{"compound": "KNa2CuO2", "space_group": "I4mm", "system": "(101) surface", "method": "r2SCAN+rVV10", "remark": "may be polar", "surface formation energy [J m⁻²]": 0.60}